Calculated properties

When a Pt substitutional on Be in wurtzite BeO (P63mc) (best-case growth conditions for incorporation, μ_Pt = 0 eV and μ_Be = -4.85 eV with the elemental standard states as zero) is calculated with r2SCAN with HSE06 band edges (remark: not converged with the cell's size; not checked against measurements), the formation energy with Fermi level at valence band top (charge +1) is 2.70 eV, the formation energy with Fermi level at valence band top (charge 0) is 6.25 eV, the formation energy with Fermi level at valence band top (charge -1) is 11.02 eV, the formation energy with Fermi level at valence band top (charge -2) is 16.91 eV and the formation energy with Fermi level in mid gap is 6.24 eV.
We ran rev-vdW-DF2 on the band of the Si-N stretch of NH2 bonded to Hf and Si (one mode per cell) at the reacting site before the step N-Hf(NH2)(NMe2)2* + NH3 → N-Hf(NH2)2(NMe2)* + HNMe2 (earlier: Hf(NMe2)4 binds at N-H and loses NMe2 as HNMe2, then NH3 replaces the grafted group's NMe2 with NH2, releasing HNMe2) on β-Si3N4(0001) surface terminated with 6.0 NH2 and 6.0 NH per nm² (1.5 nm² surface cell) (remark: such values missed their lab check in r2SCAN+rVV10) and found that its harmonic wavenumber is 767 cm-1.